DFT results

Crystal; System; Theory; Remark; log10(k1/s⁻¹), forward step, T = 200 °C; log10(k1/s⁻¹), forward step, T = 300 °C; log10(k1/s⁻¹), forward step, T = 400 °C; log10 of the backward rate constant in site⁻¹ s⁻¹ at 300 °C and unit coverages
the reaction CH2CHCCH2O* → CHCHCCH2O* + H* on Ru(10-15); -; harmonic transition-state theory on rev-vdW-DF2; this method missed its lab check on barriers; 11.7; 11.9; 12.1; 7.5
loss of one F atom from adsorbed MoF2 to the Mo(110) surface, leaving MoF* and F*, at a fluorine precoverage of 3.6 atoms per nm²; surface cell area 1.12 nm²; harmonic transition-state theory on optB88-vdW//rev-vdW-DF2; the same calculation in rev-vdW-DF2 missed its lab check on clean surfaces' barriers; 3.0; 4.8; 6.0; 5.9